Simulation summary

| formula | system | functional | remark | result |
|---|---|---|---|---|
| BaF$_2$ (111) surface | ligand transfer F* + AlCl(CH3)2 → CH3* + AlFCl(CH3), which hands CH3 to a top Ba atom (originally bonded to 7 F), lateral cell area of 1.48 nm² | ωB97M-V//r²SCAN+rVV10 | r2SCAN+rVV10 missed its lab check on barriers; a higher saddle may lie on the way; a lower path may exist | activation barrier relative to the adsorbed state 2.73 eV; relative energy of the transition state, with the separated reactants as zero 0.61 eV; reverse barrier from the adsorbed products 1.81 eV; overall barrier including desorption (largest rise from any state to a later one) 3.27 eV |
| β-Si$_3$N$_4$(0001) functionalized with 6.0 NH$_2$ and 6.0 NH per square nanometer | reaction N-H* + [Cu(iPr-amd)]2 → N-Cu2(iPr-amd)* + HiPr-amd (first ligand exchange; iPr-amd = N,N'-diisopropylacetamidinato), periodic cell with a 1.50 nm² cross section | rev-vdW-DF2//r²SCAN+rVV10 | r2SCAN+rVV10 missed its lab check on barriers; crowded by its periodic images | energy barrier relative to the adsorbed reactants 0.92 eV; energy of the activated complex with the isolated reactants taken as zero -0.26 eV; reverse barrier from the adsorbed products 0.25 eV |